Simulation summary

According to DFT-HSE06, the (110) facet of MgIrCoAl (F-43m) (4.2 Å film) has a net magnetic moment μ of 0.5 μB/atom.